Calculations on the cubic NbNi₄Cu₄InGa₆ (110) surface in P-43m with r2SCAN yield a r2SCAN molecular adsorption energy of CH₄ of -0.36 eV.
Calculations on the rhombohedral InAsP₆ (0001) surface in R3m with r2SCAN yield a r2SCAN molecular adsorption energy of CH₄ of -0.11 eV.
With r2SCAN, we obtain for the orthorhombic Zn₂TaN₃ (100) surface in Cmc2₁ a r2SCAN molecular adsorption energy of CH₄ of -0.15 eV.
With r2SCAN, we obtain for the rhombohedral scandium orthoaluminate (01-12) surface in R-3 a r2SCAN molecular adsorption energy of CH₄ of -0.29 eV.
Calculations on the tetragonal SrNiIrGaGe (001) surface in P4/nmm with r2SCAN yield a r2SCAN molecular adsorption energy of CH₄ of -0.08 eV.
With r2SCAN, we obtain for the hexagonal Gd₃NiAlO₇ (11-20) surface in P6₃ a r2SCAN molecular adsorption energy of CH₄ of -0.33 eV.
With r2SCAN, we obtain for the trigonal Ta₆V₁₃WS₃₈ (0001) surface in P-3 a r2SCAN molecular adsorption energy of CH₄ of -0.12 eV.
Calculations on the tetragonal ThRh₂Ge₂ (001) surface in I4/mmm with r2SCAN yield a r2SCAN molecular adsorption energy of CH₄ of -0.15 eV.
With r2SCAN, we obtain for the orthorhombic MgB₂C₂ (100) surface in Pbcn a r2SCAN molecular adsorption energy of CH₄ of -0.27 eV.
Calculations on the (010) surface of Zn12ScZrTi4O7N11 in Pc with r2SCAN yield a r2SCAN molecular adsorption energy of CH₄ of -0.46 eV.
With r2SCAN, we obtain for the orthorhombic Ba₈SnO₆ (100) surface in Amm2 a r2SCAN molecular adsorption energy of CH₄ of -0.14 eV.
Calculations on the tetragonal Ba₂V₂O₅ (102) surface in P4/mmm with r2SCAN yield a r2SCAN molecular adsorption energy of CH₄ of -0.19 eV.